1. Ru$_{3}$PtAl$_{4}$ (space group R$\bar{3}$m), +1.5% isotropic strain within the (0001) plane: MVS (remark: doubtful: the average over energy may be far from the value at the Fermi level itself, and can even change the other way) near-Fermi-level density of states (DOS, window half-width ≈ 0.2 eV) 0.330 states/eV per atom
2. SRO (SrRuO$_{3}$) (space group P6$_{3}$mc): DFT-LDA near-Fermi-level density of states (DOS, window half-width ≈ 0.2 eV) 0.667 states/eV per atom
3. LuCoIr4 (space group Cmmm), at 10 GPa: DFT (PBEsol) near-Fermi-level density of states (DOS, window half-width ≈ 0.2 eV) 1.283 states/eV per atom
4. Sn$_{3}$ZrO (space group Pm$\bar{3}$m): DFT (PBEsol) near-Fermi-level density of states (DOS, window half-width ≈ 0.2 eV) 0.479 states/eV per atom, G$_{Hill}$ 30.44 GPa, Young's modulus (Voigt–Reuss–Hill average) 82.51 GPa, C$_{11}$ 136.1 GPa, C$_{12}$ 74.49 GPa, C$_{44}$ 30.20 GPa
5. FeIn$_{2}$ (space group Fddd), using the OsIn$_{2}$ cell parameters: DFT (PBEsol) near-Fermi-level density of states (DOS, window half-width ≈ 0.2 eV) 0.839 states/eV per atom, spin polarisation in the vicinity of the Fermi level -53.21 %, largest single-site spin moment (m$_{max}$) 2.024 μ_B
6. Ti$_{5}$W$_{4}$Al (space group P4/mmm): r2SCAN meta-GGA near-Fermi-level density of states (DOS, window half-width ≈ 0.2 eV) 1.174 states/eV per atom, G$_{Hill}$ 49.13 GPa, Young's modulus (Voigt–Reuss–Hill average) 134.7 GPa, C$_{11}$ 228.7 GPa, C$_{12}$ 148.1 GPa, C$_{13}$ 145.4 GPa
7. triuranium silicide (U$_{3}$Si) (space group I4/mcm), +3.6% isotropic strain within the (100) plane: HSE06 hybrid DFT (remark: doubtful: the k-mesh, or the interpolation on it, may be too coarse) near-Fermi-level density of states (DOS, window half-width ≈ 0.2 eV) 1.082 states/eV per atom
8. CrAl3 (space group I4/mmm), -1% uniaxial strain along [001]: r2SCAN meta-GGA (remark: not the ground state) near-Fermi-level density of states (DOS, window half-width ≈ 0.2 eV) 0.315 states/eV per atom, spin polarisation in the vicinity of the Fermi level -16.31 %, largest single-site spin moment (m$_{max}$) 2.826 μ_B
9. CuFeBi (space group P4/nmm), uniaxially strained by +1.6% along [001]: PBEsol+SOC near-Fermi-level density of states (DOS, window half-width ≈ 0.2 eV) 0.449 states/eV per atom, largest single-site spin moment (m$_{max}$) 2.498 μ_B, largest orbital moment magnitude on any atom 0.116 μ_B
10. BaNiCu2 (space group R3m): TASK near-Fermi-level density of states (DOS, window half-width ≈ 0.2 eV) 0.511 states/eV per atom, average Fermi velocity 5.488 10⁵ m/s
11. B1 cadmium oxide, uniaxial strain ∥ [001]: -4.5%, transverse dimensions constant: SCAN near-Fermi-level density of states (DOS, window half-width ≈ 0.2 eV) 0.040 states/eV per atom, strain energy 23.21 meV atom⁻¹, σ (uniaxial, tension positive) -13.15 GPa
12. Co4CuIn5 (space group P4/mmm): r2SCAN meta-GGA near-Fermi-level density of states (DOS, window half-width ≈ 0.2 eV) 0.472 states/eV per atom, spin polarisation in the vicinity of the Fermi level -26.31 %, largest single-site spin moment (m$_{max}$) 1.050 μ_B
13. PtNi$_{3}$Ge$_{4}$ (space group Pm), uniaxially strained by +4.5% along [010]: BLYP (remark: doubtful: it relaxed to a cell whose proportions differ from the given one's by over 8%) near-Fermi-level density of states (DOS, window half-width ≈ 0.2 eV) 0.522 states/eV per atom, strain energy -5.563 meV atom⁻¹, σ (uniaxial, tension positive) 0.427 GPa
14. Nb$_{2}$Re$_{7}$ (space group P$\bar{3}$m1), using the V$_{2}$Re$_{7}$ cell parameters: DFT (PBEsol) near-Fermi-level density of states (DOS, window half-width ≈ 0.2 eV) 0.829 states/eV per atom
15. MgCd$_{2}$Cu$_{2}$O$_{5}$ (space group Cm): DFT (PBEsol) (remark: not the ground state) near-Fermi-level density of states (DOS, window half-width ≈ 0.2 eV) 0.325 states/eV per atom, spin polarisation in the vicinity of the Fermi level -35.34 %, largest single-site spin moment (m$_{max}$) 0.533 μ_B
16. CrFe$_{2}$Al (space group P4/mmm): DFT (PBEsol) near-Fermi-level density of states (DOS, window half-width ≈ 0.2 eV) 1.159 states/eV per atom, average Fermi velocity 1.923 10⁵ m/s
17. LuNiIn$_{2}$ (space group Cmcm): AM05 near-Fermi-level density of states (DOS, window half-width ≈ 0.2 eV) 0.418 states/eV per atom
18. Cd$_{2}$Pd$_{6}$B (space group Fm$\bar{3}$m): WC near-Fermi-level density of states (DOS, window half-width ≈ 0.2 eV) 0.331 states/eV per atom
19. Na$_{2}$NiCuAs$_{2}$ (space group P$\bar{6}$m2): HSE06 hybrid DFT near-Fermi-level density of states (DOS, window half-width ≈ 0.2 eV) 0.479 states/eV per atom
20. Hg$_{2}$AgSb (space group Amm2): r2SCAN meta-GGA (remark: doubtful) near-Fermi-level density of states (DOS, window half-width ≈ 0.2 eV) 0.164 states/eV per atom, average Fermi velocity 7.511 10⁵ m/s
21. V$_{3}$Nb (space group Cmcm): MS-B86bl near-Fermi-level density of states (DOS, window half-width ≈ 0.2 eV) 1.647 states/eV per atom
22. Sr$_{4}$Au$_{3}$Sb (space group I4/mmm), -2% isotropic strain within the (001) plane: HSE06 hybrid DFT near-Fermi-level density of states (DOS, window half-width ≈ 0.2 eV) 0.461 states/eV per atom, strain energy 6.267 meV atom⁻¹, average of the two in-plane principal stresses (tension taken as positive) -1.723 GPa
23. ErTeBr (space group Pmmn), using the ErSeBr cell parameters: rVV10 near-Fermi-level density of states (DOS, window half-width ≈ 0.2 eV) 1.954 states/eV per atom, spin polarisation in the vicinity of the Fermi level -91.11 %, largest single-site spin moment (m$_{max}$) 2.682 μ_B
24. Be$_{2}$Hf (space group P6/mmm), uniaxially strained by +1.5% along [11$\bar{2}$0]: MS0 near-Fermi-level density of states (DOS, window half-width ≈ 0.2 eV) 0.523 states/eV per atom, average Fermi velocity 4.932 10⁵ m/s, strain energy 2.141 meV atom⁻¹, σ (uniaxial, tension positive) 3.527 GPa